First-principles data

the reaction MoCp(CO)2(NO)(g) + 1/6 (CH3)3CNH2(g) → Mo(s) + 1/6 CH3C(CH2)CH3(g) + 11/8 CH2CHCCH(g) + 3/2 CO2(g) + 7/12 N2(g) was studied in ωB97M-V with measured sublimation enthalpies (remark: this method missed its lab check), where its reaction enthalpy at 298 K equals -0.15 eV.